formula & symmetry & case & functional & remark & result \\
\hline
ZnInGaO$_4$ & R3m, No. 160 & ordered structure model, directionally averaged & r²SCAN + Boltzmann transport (3- and 4-phonon and isotope scattering) & not checked against measurements; the real, disordered material conducts heat much less well & phonon thermal conductivity at 300 K with mean free paths limited to 20 nm by boundary scattering 5.77 W m⁻¹ K⁻¹; phonon thermal conductivity at 300 K with mean free paths limited to 100 nm by boundary scattering 10.4 W m⁻¹ K⁻¹; phonon thermal conductivity at 300 K with mean free paths limited to 1000 nm by boundary scattering 17.7 W m⁻¹ K⁻¹ \\
alpha-Al2O3 & R-3c & Au on Al's site, charge +2, no free-carrier scattering, 1e20 defects/cm³, averaged over directions & r²SCAN + T-matrix and Boltzmann transport & this method missed its lab check on dopants that give free carriers; may not be converged in the phonon mesh & phonon thermal conductivity at 300 K with the defect's mass mismatch but unchanged force constants 27.6 W m⁻¹ K⁻¹ \\
C & Fd-3m & Fe on C's site, neutral, 1e20 defects/cm³ & PBEsol (partly with r²SCAN force constants) + T-matrix and Boltzmann transport & the same calculation in r2SCAN missed its lab check; from a small supercell, whose images affect the defect strongly & phonon thermal conductivity at 300 K with the defect's mass mismatch but unchanged force constants 683 W m⁻¹ K⁻¹; κ$_{lat}$ at 300 K with the defect modeled as a pure force-constant perturbation 1030 W m⁻¹ K⁻¹ \\
beta-Si$_3$N$_4$ & - & P substitutional on N, neutral off-center P on the N 6h site, 1×10²⁰ defects/cm³, directionally averaged & PBEsol (partly with r²SCAN force constants) + T-matrix and Boltzmann transport & the same calculation in r2SCAN missed its lab check; may not be converged in the phonon mesh; this method makes the pure crystal's conductivity far too high & phonon thermal conductivity at 300 K with the defect's mass mismatch but unchanged force constants 135 W m⁻¹ K⁻¹; κ$_{lat}$ at 300 K with the defect modeled as a pure force-constant perturbation 96.5 W m⁻¹ K⁻¹ \\